[DFT (LDA)] ZrTi3Si4 in Pm, at 4 GPa: N(E) within ~0.2 eV of EF = 0.291 states/eV per atom
[DFT-PBEsol] Au5Cl3Br2 in Immm, #71: N(E) within ~0.2 eV of EF = 0.202 states/eV per atom
[DFT-PBE] ZrW2 in Fd-3m, +2.25% biaxial strain in the (001) plane, other dimensions held: N(E) within ~0.2 eV of EF = 0.480 states/eV per atom, total energy per atom referenced to zero strain = 25.93 meV per atom, avg. in-plane stress (+ = tension) = 9.692 GPa
[DFT (r2SCAN)] Pd2Si in P63/mmc, #194, fixed Ni2Si cell: N(E) within ~0.2 eV of EF = 0.299 states/eV per atom